Calculated properties

formula  space group  case  functional  remark  change in formation energy at a hydrostatic volume change of -1.5% (charge -1, Fermi level at the valence band top) [meV]  change in formation energy at -2% biaxial strain in the (001) plane (charge -1, Fermi level at the valence band top) [meV]  change in formation energy at -1% strain under uniaxial stress along [100] in the most favourable orientation (charge -1, Fermi level at the valence band top) [meV]
quartz (silica)  #154  Zr_Si–F_i complex, ground-state structure at each charge state q  HSE06  not checked against measurements  151  475  71